Computed values

[rev-vdW-DF2] adsorbed cyclo-CCHCHCHCH on the (100) surface of iridium: shortest bond from adsorbate C to surface Ir = 1.96 Å, longest C-C bond length within the adsorbate = 1.48 Å, longest C-H bond length within the adsorbate = 1.10 Å